Computed values

With HSE06 + SOC, we obtain for orthorhombic In3AlF6 [Fmmm, #69] an intrinsic a-axis conductivity per unit relaxation time (σ_a/τ) at T = 900 K of 0.00079 ×10¹⁸ per Ω m s, a ratio of b-axis electrical conductivity to relaxation time at 900 K without doping of 0.00013 ×10¹⁸ per Ω m s and a ratio of c-axis electrical conductivity to relaxation time at 900 K without doping of 6e-05 ×10¹⁸ per Ω m s. With HSE06 + SOC, we obtain for orthorhombic Y3Pd2Si3 [Cmcm, #63] an intrinsic a-axis conductivity per unit relaxation time (σ_a/τ) at T = 300 K of 210 ×10¹⁸ per Ω m s, an intrinsic a-axis conductivity per unit relaxation time (σ_a/τ) at T = 600 K of 210 ×10¹⁸ per Ω m s, an intrinsic a-axis conductivity per unit relaxation time (σ_a/τ) at T = 900 K of 210 ×10¹⁸ per Ω m s, a ratio of b-axis electrical conductivity to relaxation time at 300 K without doping of 200 ×10¹⁸ per Ω m s, a ratio of b-axis electrical conductivity to relaxation time at 600 K without doping of 200 ×10¹⁸ per Ω m s and a ratio of b-axis electrical conductivity to relaxation time at 900 K without doping of 200 ×10¹⁸ per Ω m s. With HSE06 + SOC, we obtain for orthorhombic ScNbPt2Sn2 [Pmn2_1, #31] an intrinsic a-axis conductivity per unit relaxation time (σ_a/τ) at T = 600 K of 0.0023 ×10¹⁸ per Ω m s, an intrinsic a-axis conductivity per unit relaxation time (σ_a/τ) at T = 900 K of 0.069 ×10¹⁸ per Ω m s, a ratio of b-axis electrical conductivity to relaxation time at 600 K without doping of 0.00036 ×10¹⁸ per Ω m s, a ratio of b-axis electrical conductivity to relaxation time at 900 K without doping of 0.0094 ×10¹⁸ per Ω m s, a ratio of c-axis electrical conductivity to relaxation time at 600 K without doping of 0.0014 ×10¹⁸ per Ω m s and a ratio of c-axis electrical conductivity to relaxation time at 900 K without doping of 0.044 ×10¹⁸ per Ω m s. With r²SCAN + SOC, we obtain for tetragonal Sc2Rh5GaB2 [P4/mbm, #127] (remark: The undoped crystal's own electrons and holes change the coefficient by 10 μV/K or more up to 10²¹ per cm³ at 300 K, up to 10²¹ at 600 K and up to 10²¹ at 900 K, and the second set's often at heavier doping and lower temperature too. Those values hang on the overlap, and on giving electrons and holes the same relaxation time. r2SCAN can close a real gap. HSE06 gives these bands no gap) a 300 K conductivity-to-relaxation-time ratio (undoped) of 130 ×10¹⁸ per Ω m s, a 600 K conductivity-to-relaxation-time ratio (undoped) of 130 ×10¹⁸ per Ω m s and a 900 K conductivity-to-relaxation-time ratio (undoped) of 120 ×10¹⁸ per Ω m s. With r²SCAN + SOC, we obtain for CoPSe [P21/c] (remark: The undoped crystal's own electrons and holes change the coefficient by 10 μV/K or more up to 10¹⁹ per cm³ at 600 K and up to 10²⁰ at 900 K, and the second set's often at heavier doping and lower temperature too. Those values hang on the gap, and on giving electrons and holes the same relaxation time. r2SCAN usually makes a gap too narrow. HSE06 gives these bands a gap of 0.92 eV) a largest principal value of the undoped σ/τ tensor at 300 K of 0.017 ×10¹⁸ per Ω m s, a largest principal value of the undoped σ/τ tensor at 600 K of 0.70 ×10¹⁸ per Ω m s, a largest principal value of the undoped σ/τ tensor at 900 K of 3.0 ×10¹⁸ per Ω m s, an undoped conductivity-to-relaxation-time ratio in the second most conductive principal direction at 300 K of 0.013 ×10¹⁸ per Ω m s, an undoped conductivity-to-relaxation-time ratio in the second most conductive principal direction at 600 K of 0.54 ×10¹⁸ per Ω m s and an undoped conductivity-to-relaxation-time ratio in the second most conductive principal direction at 900 K of 2.4 ×10¹⁸ per Ω m s. Calculations on tetragonal Nb2Ir2InSb [I-42d, #122] with HSE06 + SOC yield a 600 K conductivity-to-relaxation-time ratio (undoped) of 0.00035 ×10¹⁸ per Ω m s and a 900 K conductivity-to-relaxation-time ratio (undoped) of 0.017 ×10¹⁸ per Ω m s. Calculations on CaIr2P2 [P3221] with HSE06 + SOC yield an intrinsic a-axis conductivity per unit relaxation time (σ_a/τ) at T = 300 K of 5.7e-05 ×10¹⁸ per Ω m s, an intrinsic a-axis conductivity per unit relaxation time (σ_a/τ) at T = 600 K of 0.043 ×10¹⁸ per Ω m s, an intrinsic a-axis conductivity per unit relaxation time (σ_a/τ) at T = 900 K of 0.46 ×10¹⁸ per Ω m s, a ratio of c-axis electrical conductivity to relaxation time at 300 K without doping of 7.3e-05 ×10¹⁸ per Ω m s, a ratio of c-axis electrical conductivity to relaxation time at 600 K without doping of 0.061 ×10¹⁸ per Ω m s and a ratio of c-axis electrical conductivity to relaxation time at 900 K without doping of 0.72 ×10¹⁸ per Ω m s. With r²SCAN + SOC, we obtain for tetragonal zinc indium selenide [I-4, #82] a 900 K conductivity-to-relaxation-time ratio (undoped) of 0.00089 ×10¹⁸ per Ω m s. With r²SCAN + SOC, we obtain for Sr4SbNTe [Cmcm] (remark: The undoped crystal's own electrons and holes change the coefficient by 10 μV/K or more up to 10¹⁹ per cm³ at 900 K, and the second set's often at heavier doping and lower temperature too. Those values hang on the gap, and on giving electrons and holes the same relaxation time. r2SCAN usually makes a gap too narrow. HSE06 gives these bands a gap of 1.09 eV) an intrinsic a-axis conductivity per unit relaxation time (σ_a/τ) at T = 600 K of 0.0056 ×10¹⁸ per Ω m s, an intrinsic a-axis conductivity per unit relaxation time (σ_a/τ) at T = 900 K of 0.10 ×10¹⁸ per Ω m s, a ratio of b-axis electrical conductivity to relaxation time at 600 K without doping of 0.0017 ×10¹⁸ per Ω m s, a ratio of b-axis electrical conductivity to relaxation time at 900 K without doping of 0.029 ×10¹⁸ per Ω m s, a ratio of c-axis electrical conductivity to relaxation time at 600 K without doping of 0.0057 ×10¹⁸ per Ω m s and a ratio of c-axis electrical conductivity to relaxation time at 900 K without doping of 0.11 ×10¹⁸ per Ω m s. With r²SCAN + SOC, we obtain for Ag2AsPSe4 [P1] a largest principal value of the undoped σ/τ tensor at 900 K of 0.00083 ×10¹⁸ per Ω m s, an undoped conductivity-to-relaxation-time ratio in the second most conductive principal direction at 900 K of 0.00070 ×10¹⁸ per Ω m s and an undoped σ/τ along the least conducting axis at 900 K of 0.00044 ×10¹⁸ per Ω m s. With r²SCAN + SOC, we obtain for tetragonal silver phosphate [I-42m, #121] (remark: The undoped crystal's own electrons and holes change the coefficient by 10 μV/K or more up to 10¹⁹ per cm³ at 600 K and up to 10²⁰ at 900 K, and the second set's often at heavier doping and lower temperature too. Those values, of which some even have their sign reversed, hang on the gap, and on giving electrons and holes the same relaxation time. r2SCAN usually makes a gap too narrow. HSE06 gives these bands a gap of 1.64 eV) a 300 K conductivity-to-relaxation-time ratio (undoped) of 0.00082 ×10¹⁸ per Ω m s, a 600 K conductivity-to-relaxation-time ratio (undoped) of 0.14 ×10¹⁸ per Ω m s and a 900 K conductivity-to-relaxation-time ratio (undoped) of 0.95 ×10¹⁸ per Ω m s. With r²SCAN + SOC, we obtain for tetragonal Ca4SbPO [I4mm, #107] an intrinsic a-axis conductivity per unit relaxation time (σ_a/τ) at T = 900 K of 0.0011 ×10¹⁸ per Ω m s and a ratio of c-axis electrical conductivity to relaxation time at 900 K without doping of 0.00020 ×10¹⁸ per Ω m s.